* bixbyite indium oxide in Ia-3, substitutional phosphorus impurity at the oxygen site, spin magnetic moments of 1 and 0 μB in charge states +4 and +3, respectively: r²SCAN (remark: it has rearranged away from the named sites; one charge is never the lowest (negative U); the host also self-traps holes; such energies were too low in their lab check) vertical photoionization energy (hole release from charge +4) 1.34 eV
* silicon, germanium–carbon complex (Ge_{Si}–C_{i}), charge -1, Cs symmetry, local vibrational mode: the highest of 2: r²SCAN isotope shift of the harmonic wavenumber (¹³C in place of ¹²C at the defect's C) -32.0 cm-1
* α-quartz SiO2 in P3221, F on O's site next to interstitial H, charge 0, C1 symmetry, local vibrational mode: the 4th highest of 4, a bend or wag of H across its bond to Si, in a phonon gap: r²SCAN (remark: its lab check passed, but had no case like this) harmonic wavenumber 922 cm-1, harmonic wavenumber (³⁰Si in place of ²⁸Si at a Si 1.44 Å from the defect's H) 919 cm-1
* monoclinic HZO in Pc, carbon–vacancy complex (C_{O}–V_{O}), alloy with ordered site occupancies, energetically preferred defect structure taken separately for each charge: DD-r2SCAN (remark: not checked against measurements) lowest principal value of the elastic dipole (positive if it expands the crystal) (charge 0) -5.5 eV, middle principal value of the elastic dipole (positive if it expands the crystal) (charge 0) 9.1 eV, highest principal value of the elastic dipole (positive if it expands the crystal) (charge 0) 14.9 eV